r2SCAN meta-GGA predicts that SrBi2O4 [I4_1] (remark: signs depend on the cell's orientation) has a piezoelectric polarisation per unit strain, e14 of 0.41 C m⁻², a piezoelectric polarisation per unit strain, e15 of 0.03 C m⁻², a piezoelectric polarisation per unit strain, e31 of -0.13 C m⁻² and a piezoelectric polarisation per unit strain, e33 of -0.90 C m⁻².
r2SCAN meta-GGA predicts that SrAg2F8 [I422] (remark: signs depend on the cell's orientation) has a r41 (ionic) of -0.85 pm/V.
r2SCAN meta-GGA gives LaTiO2N [I212121] (remark: signs depend on the cell's orientation) a nonlinear optical coefficient d14 of 9.17 pm/V.
r2SCAN meta-GGA predicts that Na2LiAlP2 [Cmce] (absolute temperature 300 K) has a median mean free path of heat carriers of 22 nm, a median group velocity v_g of the heat carriers of 3.4 km/s and a median phonon lifetime (heat-carrying modes) of 6.1 ps.
r2SCAN meta-GGA gives YAgTe2O8 [I-4] a gravimetric heat capacity at constant volume (298 K) of 0.402 J/(g K).
r2SCAN meta-GGA predicts that SrBi4Si3O13 [P6_3] (remark: signs depend on the cell's orientation) has a piezoelectric constant d14 of 7.9 pC/N, a piezoelectric constant d15 of 3.5 pC/N, a piezoelectric constant d31 of -0.8 pC/N and a piezoelectric constant d33 of 13.2 pC/N.
HSE06 + spin-orbit coupling predicts that conduction electrons in β-Ca3N2 has a S at carrier concentration 1e+18 cm⁻³ and T = 600 K of -426 μV/K, a S at carrier concentration 1e+19 cm⁻³ and T = 600 K of -234 μV/K and a S at carrier concentration 1e+20 cm⁻³ and T = 600 K of -83 μV/K.
r²SCAN+U gives CoMnSc2O6 [P2_1/c] a u_rms(Sc) along a at 298 K of 0.069 angstrom, an rms displacement of Sc along the b axis at 298 K of 0.062 angstrom, a u_rms of Sc along c at 298 K of 0.081 angstrom, a u_rms(O) along a at 298 K of 0.075 angstrom, an rms displacement of O along the b axis at 298 K of 0.072 angstrom and a u_rms of O along c at 298 K of 0.084 angstrom.